SCAN run on Au2HgGeS4 (I-42m) finished: enthalpy of formation = -0.10 eV atom⁻¹
PBEsol+D3(BJ) run on CdCsSb (#186) finished: enthalpy of formation = -0.24 eV atom⁻¹
DFT-r2SCAN run on SnAu4GeSb2 (#65) finished: calculated E_gap = 0.00 eV
HSE06+D3 run on ZrSnPtS6 (P3m1), +1% biaxial strain in the (0001) plane finished: calculated E_gap = 1.41 eV
DFT-HSE06 run on Ag2GeSSe2 (#36), (001) plane strained biaxially by +1.2% finished: calculated lowest direct bandgap = 1.441 eV, strain energy = 1.933 meV per atom, average in-plane normal stress (+ tensile, − compressive) = 0.871 GPa
DFT-PBEsol run on Bi2Au3KRb2 (#166) finished: single-crystal elastic constant C13 = 12.24 GPa, single-crystal elastic constant C33 = 41.81 GPa, single-crystal elastic constant C44 = 7.65 GPa, polycrystalline Poisson's ratio ν (Hill average) = 0.326, longitudinal wave velocity of the polycrystalline aggregate = 1.933 km s⁻¹, polycrystalline shear wave velocity = 0.982 km s⁻¹
HSEsol run on SnNi5Mg (#123), with the lattice vectors of MgPd5Sn finished: calculated E_gap = 0.00 eV
MACE-MPA-0 (machine-learned potential) run on Ni12AlAgCu2 (P-1) finished: cell volume per atom = 11.6 Å³/atom